Simulation summary

HSE06 run on In4AlN3Sb2 (Imm2) finished: energy of formation = 0.02 eV/atom
MACE-MPA-0 (machine-learned potential) run on TaAlPb2O6 (R-3, No. 148) finished: bulk modulus = 166 GPa
PBEsol run on LiO (C2/m, No. 12) finished: static permittivity = 7.1
r²SCAN run on AuCuIn4 (P4/mmm), -0.5% biaxial strain in the (110) plane finished: lowest optical phonon at the zone centre (negative if imaginary) = 66.01 cm⁻¹
RS-DDH run on MgBe3SeTe3 (R3m, No. 160), under uniaxial strain of -0.8% in the [0001] direction finished: calculated smallest direct gap = 2.649 eV
PET-OMat-S (machine-learned potential) run on Mo2BGa (P63/mmc, No. 194) finished: volume = 13.8 Å³/atom
r²SCAN run on AlGaPBi (Cc, No. 9) finished: energy of formation = -0.26 eV/atom
HISS run on HfS (I41md, No. 109), -3% (001) biaxial strain finished: energy relative to the unstrained cell = 35.80 meV/atom, mean in-plane stress, positive in tension = -11.73 GPa
PET-OMat-S (machine-learned potential) run on NiIrSrBaO6 (F-43m, No. 216) (remark: without LO-TO splitting) finished: top optical phonon = 726 cm-1
HISS+SOC run on BiZn4CsAs2 (P4/mmm, No. 123), P = 2 GPa finished: lowest optical phonon at the zone centre (negative if imaginary) = -27.16 cm⁻¹
HSE06 run on Be5Pd (F-43m) finished: density of states within about 0.2 eV of the Fermi level = 0.115 states/eV per atom
vdW-DF-cx run on Cu2MgGeTe4 (I-42m, No. 121), P = 2 GPa (remark: doubtful: the gap is so narrow that the bands may be crossed or inverted) finished: calculated smallest direct gap = 0.071 eV
r2SCAN+SOC run on KLa2NbO6 (C2/m), +2% biaxial strain in the (001) plane, other dimensions held finished: calculated band gap = 4.25 eV
r²SCAN run on Cs2Pd2PtSe4 (Fmmm), +0.75% biaxial strain in the (010) plane finished: energy relative to the unstrained cell = 0.308 meV/atom, mean in-plane stress, positive in tension = 0.217 GPa
r²SCAN run on In5GaP6 (P31m) finished: calculated smallest direct gap = 1.181 eV
LDA run on MoKCs2BrF5 (I4mm, No. 107), -3% (001) biaxial strain finished: net moment = 0.30 μB/atom